First-principles data

formula  case  functional  remark  result
amorphous InGaZnO4 quenched at 3 K/ps  O atom (bonded to 1 In, 1 Ga and 1 Zn; to 1 In, 1 Ga and 2 Zn without the defect; 3.72 Å from the defect) at an O vacancy (charge +2; the missing O was bonded to 1 In, 1 Ga and 1 Zn; nearest metals In at 2.1 Å, Ga at 2.4 Å, Zn at 2.7 Å, Ga at 3.6 Å and Ga at 3.7 Å)  r²SCAN  such values missed their lab check; a learned potential made the glass; includes a lasting rearrangement of the glass  ¹⁷O quadrupolar coupling constant C_Q 4.26 MHz; asymmetry η_Q of the quadrupole coupling tensor 0.71
non-crystalline In–Ga–Zn oxide with [In]:[Ga]:[Zn] = 2:3:1  O atom (bonded to 1 In, 1 Ga and 1 Zn; 2.99 Å from the defect) at an O vacancy holding one H (charge +1; as H on metal; the missing O was bonded to 2 In, 1 Ga and 1 Zn; nearest metals Ga at 2.1 Å, In at 2.2 Å, Zn at 2.3 Å, In at 2.9 Å and Ga at 3.5 Å)  HSE06 on r²SCAN geometries  such values missed their lab check; a learned potential made the glass  ¹⁷O quadrupolar coupling constant C_Q 4.44 MHz
amorphous ternary oxide containing indium and zinc in a mole ratio of 1 to 2  O atom (neighbours Zn at 1.97 Å (which has 4 O), In at 2.07 Å (5 O), Zn at 2.10 Å (5 O), Zn at 2.41 Å (4 O); 2.37 Å from the defect) at an O vacancy (charge +2; the missing O was bonded to 2 In and 2 Zn; nearest metals Zn at 2.3 Å, Zn at 2.3 Å, In at 2.7 Å, In at 3.0 Å and Zn at 3.0 Å)  LAK on r²SCAN geometries  such values missed their lab check; a learned potential made the glass  ¹⁷O quadrupolar coupling constant C_Q 3.06 MHz; asymmetry η_Q of the quadrupole coupling tensor 0.07
amorphous Ga2O3  O atom (bonded to 3 Ga; 3.72 Å from the defect) at interstitial H (charge +1; as a hydroxyl; nearest metals Ga at 2.4 Å, Ga at 2.7 Å, Ga at 3.1 Å, Ga at 3.3 Å and Ga at 3.3 Å)  HSE06 on r²SCAN geometries  such values missed their lab check; a learned potential made the glass  ¹⁷O quadrupolar coupling constant C_Q 5.58 MHz
amorphous In-Zn oxide (In:Zn = 5:1)  O atom (bonded to 3 In and 1 Zn at 1.95 to 2.47 Å), defect-free, quenched sample 5  r²SCAN  such values missed their lab check; a learned potential made the glass; the sign means little, as η is near 1  ¹⁷O quadrupolar coupling constant C_Q 2.10 MHz; asymmetry η_Q of the quadrupole coupling tensor 0.92
non-crystalline In–Ga–Zn oxide with [In]:[Ga]:[Zn] = 5:1:3  O atom (bonded to 3 In and 1 Ga; to 2 In and 1 Ga without the defect; 2.84 Å from the defect) at interstitial H (charge -1; as H on metal; nearest metals Zn at 1.7 Å, In at 1.9 Å, In at 2.7 Å, In at 3.3 Å and Ga at 3.3 Å)  LAK on r²SCAN geometries  such values missed their lab check; a learned potential made the glass; usually not the lowest form at this charge  ¹⁷O quadrupolar coupling constant C_Q 4.00 MHz
amorphous ternary oxide containing gallium and zinc in a mole ratio of 1 to 2  O atom (bonded to 4 Zn; 3.63 Å from the defect) at interstitial H (charge -1; as a hydroxyl; nearest metals Zn at 2.2 Å, Zn at 2.4 Å, Zn at 2.4 Å, Zn at 2.4 Å and Zn at 2.7 Å)  HSE06 on r²SCAN geometries  such values missed their lab check; a learned potential made the glass; metals trap two of the electrons, and in HSE06 such forms are almost never as stable as charge +1; includes a lasting rearrangement of the glass  ¹⁷O quadrupolar coupling constant C_Q -2.13 MHz
amorphous Ga-Zn oxide (Ga:Zn = 2:1)  O atom (bonded to 3 Ga at 1.88 to 1.90 Å), defect-free, quenched sample 4  r²SCAN  such values missed their lab check; a learned potential made the glass  ¹⁷O quadrupolar coupling constant C_Q 5.99 MHz; asymmetry η_Q of the quadrupole coupling tensor 0.09
non-crystalline In–Ga–Zn oxide with [In]:[Ga]:[Zn] = 2:1:2  O atom (bonded to 2 In and 1 Ga; 3.63 Å from the defect) at an O vacancy holding one H (charge -1; as H on metal; the missing O was bonded to 1 In, 1 Ga and 1 Zn; nearest metals Ga at 1.8 Å, Zn at 1.9 Å, Zn at 2.5 Å, In at 2.7 Å and Ga at 3.6 Å)  r²SCAN  such values missed their lab check; a learned potential made the glass; it may ionize in a larger cell; metals trap two of the electrons, and in HSE06 such forms are almost never as stable as charge +1  ¹⁷O quadrupolar coupling constant C_Q 5.73 MHz; asymmetry η_Q of the quadrupole coupling tensor 0.28
amorphous ternary oxide containing indium and gallium in a mole ratio of 2 to 1  O atom (bonded to 3 Ga; 3.09 Å from the defect) at an O vacancy (charge 0; the missing O was bonded to 2 In and 2 Ga; nearest metals Ga at 1.6 Å, Ga at 1.7 Å, In at 2.6 Å, In at 2.8 Å and Ga at 3.4 Å)  LAK on r²SCAN geometries  such values missed their lab check; a learned potential made the glass; includes a lasting rearrangement of the glass  ¹⁷O quadrupolar coupling constant C_Q 6.20 MHz
amorphous ternary oxide containing gallium and zinc in a mole ratio of 1 to 5  O atom (bonded to 1 Ga and 2 Zn; to 1 Ga and 3 Zn without the defect; 3.16 Å from the defect) at an O vacancy (charge +2; the missing O was bonded to 1 Ga and 3 Zn; nearest metals Zn at 2.3 Å, Zn at 2.4 Å, Zn at 2.5 Å, Ga at 3.1 Å and Zn at 3.4 Å)  r²SCAN  such values missed their lab check; a learned potential made the glass; includes a lasting rearrangement of the glass; the sign means little, as η is near 1  ¹⁷O quadrupolar coupling constant C_Q -5.55 MHz; asymmetry η_Q of the quadrupole coupling tensor 0.90
non-crystalline In–Ga–Zn oxide with [In]:[Ga]:[Zn] = 1:4:1  O atom (bonded to 2 In and 1 Ga; 3.32 Å from the defect) at an O vacancy (charge 0; the missing O was bonded to 1 In and 2 Ga; nearest metals In at 1.2 Å, Ga at 1.6 Å, Ga at 3.2 Å, Ga at 3.3 Å and Ga at 3.4 Å)  HSE06 on r²SCAN geometries  such values missed their lab check; a learned potential made the glass; includes a lasting rearrangement of the glass  ¹⁷O quadrupolar coupling constant C_Q 4.98 MHz
non-crystalline In–Ga–Zn oxide with [In]:[Ga]:[Zn] = 2:1:1  O atom (bonded to 2 In and 1 Ga; 2.81 Å from the defect) at an O vacancy holding one H (charge -1; as H on metal; the missing O was bonded to 3 In and 1 Zn; nearest metals Zn at 1.7 Å, In at 1.9 Å, In at 2.0 Å, In at 2.4 Å and Ga at 3.7 Å)  LAK on r²SCAN geometries  such values missed their lab check; a learned potential made the glass; it may ionize in a larger cell; metals trap two of the electrons, and in HSE06 such forms are almost never as stable as charge +1; the sign means little, as η is near 1  ¹⁷O quadrupolar coupling constant C_Q -4.18 MHz
amorphous In-Zn oxide (In:Zn = 1:3)  O atom (bonded to 1 In and 3 Zn; 3.16 Å from the defect) at interstitial H (charge -1; as H on metal; nearest metals Zn at 1.5 Å, Zn at 1.8 Å, Zn at 2.1 Å, Zn at 2.7 Å and Zn at 3.1 Å)  HSE06 on r²SCAN geometries  such values missed their lab check; a learned potential made the glass; usually not the lowest form at this charge  ¹⁷O quadrupolar coupling constant C_Q 3.32 MHz
amorphous ternary oxide containing indium and gallium in a mole ratio of 1 to 2  O atom (bonded to 2 In and 1 Ga at 1.86 to 2.14 Å), quenched structure 8, no defects  r²SCAN  such values missed their lab check; a learned potential made the glass  ¹⁷O quadrupolar coupling constant C_Q 6.09 MHz; asymmetry η_Q of the quadrupole coupling tensor 0.19
non-crystalline In–Ga–Zn oxide with [In]:[Ga]:[Zn] = 2:1:3  O atom (bonded to 2 In and 2 Zn; 3.04 Å from the defect) at an O vacancy (charge +2; the missing O was bonded to 1 Ga and 3 Zn; nearest metals Zn at 2.2 Å, Ga at 2.2 Å, Zn at 2.2 Å, Zn at 2.6 Å and Ga at 3.2 Å)  LAK on r²SCAN geometries  such values missed their lab check; a learned potential made the glass; includes a lasting rearrangement of the glass  ¹⁷O quadrupolar coupling constant C_Q 2.73 MHz
non-crystalline In–Ga–Zn oxide with [In]:[Ga]:[Zn] = 3:2:1  O atom (bonded to 1 In and 2 Ga; 3.22 Å from the defect) at an O vacancy holding one H (charge +1; as H on metal; the missing O was bonded to 4 In; nearest metals In at 2.0 Å, In at 2.2 Å, In at 2.2 Å, In at 2.3 Å and Ga at 3.3 Å)  HSE06 on r²SCAN geometries  such values missed their lab check; a learned potential made the glass  ¹⁷O quadrupolar coupling constant C_Q 4.23 MHz
amorphous In-Ga oxide (In:Ga = 3:1)  O atom (bonded to 4 In; 3.38 Å from the defect) at interstitial H (charge +1; as a hydroxyl; nearest metals Ga at 2.5 Å, In at 2.5 Å, In at 2.6 Å, In at 2.6 Å and In at 3.1 Å)  r²SCAN  such values missed their lab check; a learned potential made the glass  ¹⁷O quadrupolar coupling constant C_Q 2.55 MHz; asymmetry η_Q of the quadrupole coupling tensor 0.55
non-crystalline In–Ga–Zn oxide with [In]:[Ga]:[Zn] = 4:1:1  O atom (bonded to 3 In and 1 Zn; 2.68 Å from the defect) at an O vacancy holding one H (charge -1; as H on metal; the missing O was bonded to 3 In; nearest metals In at 2.0 Å, In at 2.1 Å, In at 2.3 Å, In at 3.1 Å and In at 3.3 Å)  HSE06 on r²SCAN geometries  such values missed their lab check; a learned potential made the glass; metals trap two of the electrons, and in HSE06 such forms are almost never as stable as charge +1; includes a lasting rearrangement of the glass  ¹⁷O quadrupolar coupling constant C_Q -2.09 MHz
am-In2O3  O atom (bonded to 3 In at 2.12 to 2.23 Å), quenched structure 7, no defects  r²SCAN  such values missed their lab check; a learned potential made the glass  ¹⁷O quadrupolar coupling constant C_Q 2.79 MHz; asymmetry η_Q of the quadrupole coupling tensor 0.64
non-crystalline In–Ga–Zn oxide with [In]:[Ga]:[Zn] = 3:1:1  O atom (bonded to 4 In; 3.98 Å from the defect) at an O vacancy (charge 0; the missing O was bonded to 2 In and 2 Zn; nearest metals Zn at 1.6 Å, Zn at 1.8 Å, In at 1.8 Å, In at 2.5 Å and Zn at 3.7 Å)  LAK on r²SCAN geometries  such values missed their lab check; a learned potential made the glass  ¹⁷O quadrupolar coupling constant C_Q 2.45 MHz
amorphous ternary oxide containing gallium and zinc in a mole ratio of 5 to 1  O atom (bonded to 2 Ga and 2 Zn; 3.99 Å from the defect) at interstitial H (charge +1; as a hydroxyl; nearest metals Ga at 2.4 Å, Ga at 2.5 Å, Ga at 2.9 Å, Ga at 3.0 Å and Ga at 3.0 Å)  r²SCAN  such values missed their lab check; a learned potential made the glass; the sign means little, as η is near 1  ¹⁷O quadrupolar coupling constant C_Q -1.79 MHz; asymmetry η_Q of the quadrupole coupling tensor 0.93
non-crystalline In–Ga–Zn oxide with [In]:[Ga]:[Zn] = 1:3:6  O atom (neighbours Zn at 1.90 Å (which has 4 O), Zn at 1.93 Å (4 O), Zn at 2.06 Å (4 O), Ga at 2.06 Å (5 O); 3.17 Å from the defect) at interstitial H (charge -1; as H on metal; nearest metals Zn at 1.7 Å, Zn at 1.9 Å, Zn at 2.0 Å, Zn at 3.1 Å and Zn at 3.4 Å)  HSE06 on r²SCAN geometries  such values missed their lab check; a learned potential made the glass; usually not the lowest form at this charge; includes a lasting rearrangement of the glass  ¹⁷O quadrupolar coupling constant C_Q 3.23 MHz; asymmetry η_Q of the quadrupole coupling tensor 0.67
amorphous ternary oxide containing indium and zinc in a mole ratio of 2 to 1  O atom (bonded to 3 In and 1 Zn at 2.04 to 2.23 Å), quenched structure 7, no defects  HSE06 on r²SCAN geometries  such values missed their lab check; a learned potential made the glass  ¹⁷O quadrupolar coupling constant C_Q 2.46 MHz